| Formula | Symmetry | System | Theory | Remark | Result |
|---|---|---|---|---|---|
| Hf3Ti2S5Se5 | Cm | sheet, 2 layers | HSE12 | - | computed electronic band gap 1.07 eV |
| In4Ga2Te3Se3 | P3m1, trigonal | P_Te defect (site 3 of 3), 1/9 substitution | r2SCAN+D3(BJ) | - | substitution energy E_sub 1.24 eV |
| Ca2CdAsBi | Cmc21 | (100) surface, 6.7 Å film | DFT-HSE06 | - | computed direct band gap 0.482 eV |
| copper iron tin sulfide | I-42m, tetragonal | Cd_Cu defect, 1/8 substitution | DFT-PBEsol | not the ground state | substitution energy E_sub 0.05 eV |
| CsRbO(11-20) surface | R3m, rhombohedral | 6.2-Å-thick slab | DFT (LDA) | - | E_vac − E_VBM 2.68 eV |
| Sc3CoIn2 | P4/mmm | neutral Co vacancy, 24-atom cell | DFT-r2SCAN | - | D(E) averaged from about 0.4 eV below to about 0.4 eV above EF 0.464 states/eV per atom; near-EF spin polarization 3.45 %; max. atomic spin moment ms 1.601 Bohr magnetons |
| Fe2Co2Ni(100) surface | I4mm, tetragonal | 6.1-Å-thick slab | DFT-PBEsol | - | average nearest-neighbor distance 2.380 Å; film thickness t from the outermost nuclear positions 4.902 Å; minimum nearest-neighbour distance 2.302 Å |
| HfSnPtSe6 | - | Hf_Sn^0 defect in a sheet, 36-atom simulation cell, with respect to the elemental phases | DFT-PBEsol | - | formation energy -3.06 eV |
| Ti2FeCoSb2 | P-4m2 | neutral Fe-on-Sb antisite, 24-atom cell | DFT-r2SCAN | doubtful | average outward displacement of the defect's nearest neighbors -0.098 Å; largest displacement magnitude among host-lattice atoms 0.104 Å |
| CoCu3Sn6 | P21/c | (001) surface, 9.1 Å film | r2SCAN+rVV10 | doubtful: it includes the strain energy of another functional's geometry | specific surface energy 1.00 J/m² |
| TaMoN | P4/nmm | Fe substituting for Mo, 1 in 8 | DFT-PBEsol | - | substitution energy E_sub 0.62 eV |
| RuIr3(0001) surface | P6_3/mmc, hexagonal | 10.9-Å-thick slab | DFT-r2SCAN | - | WF 5.51 eV |
| Ga2Se5 | I4/m | Si substituting for Ga, 1 in 8 | DFT-r2SCAN | - | a-axis length 7.483 Å; lattice parameter c 6.390 Å; mean dopant-site bond length (CN = 4) 2.305 Å; relative change in volume per atom 0.843 % |
| titanium orthosilicate(001) surface | P2_1/c, monoclinic | 9.5-Å-thick slab | LAK | - | E_vac − E_VBM 6.78 eV |
| NiAs-type titanium(II) sulfide | - | Ta_Ti defect, 1/18 substitution | mBEEF | - | D(E) averaged from about 0.4 eV below to about 0.4 eV above EF 0.593 states/eV per atom |
| LiMoOsAl | F-43m | (110) surface, 4.3 Å film | DFT-HSE06 | doubtful: it includes the strain energy of another functional's geometry | specific surface energy 2.40 J/m² |
| Ta4Pt4Si3Ge | Cm, monoclinic | - | DFT-r2SCAN | - | bulk modulus 205 GPa |
| niobium metal(001) surface | Cccm, orthorhombic | 7.2-Å-thick slab | DFT-PBEsol | - | D(E) averaged from about 0.2 eV below to about 0.2 eV above EF 1.359 states/eV per atom |
| Rb2PdO2 | Immm | (010) surface, 12.3 Å film | DFT (LDA) | doubtful: it includes the strain energy of another functional's geometry | specific surface energy 0.83 J/m² |
| Bi2S2Te | R3m, rhombohedral | nanosheet, 2-layer stack | GW (G0W0 from r2SCAN) | - | computed electronic band gap 0.93 eV |
| Y4ZnC2Bi | P-6m2 | (11-20) surface, 9.1 Å film | r2SCAN+SOC | doubtful: it includes the strain energy of another functional's geometry | specific surface energy 0.93 J/m² |
| Rb2KNb3O9 | P3m1 | - | DFT-HSE06 | - | formation enthalpy -2.53 eV atom⁻¹ |
| Co4Cu | I4/m, tetragonal | - | r2SCAN+rVV10 | - | D(E) averaged from about 0.2 eV below to about 0.2 eV above EF 0.773 states/eV per atom; near-EF spin polarization -67.03 %; max. atomic spin moment ms 1.926 Bohr magnetons |
| Ti5Ge3N | P6_3/mcm, hexagonal | Vac_N^0 defect, supercell of 36 atoms | DFT-PBEsol | - | D(E) averaged from about 0.4 eV below to about 0.4 eV above EF 0.621 states/eV per atom |